When the reaction RhO(Cp)* → Rh(Cp)* + O* on Rh(211) is calculated with rev-vdW-DF2 (remark: the barrier may be far too high, as the path may not begin at the reactant's lowest pose), the Rh-O bond length in the transition state (breaking bond) is 2.38 Å, the ν‡ (magnitude of the imaginary frequency, fixed slab) is 157 cm^-1, the net QTAIM charge on the adsorbate in the transition state is -0.68 e and the ZPE correction to the forward barrier is 0.00 eV.